{"compound": "Rh4CuAl5", "space_group": "P4/mmm", "system": "Co dopant on a Rh site (Co_{Rh}) (site 2 of 2), site fraction 1/16", "method": "N12", "average DOS within approximately ±0.4 eV of the Fermi level [states/eV per atom]": 0.278}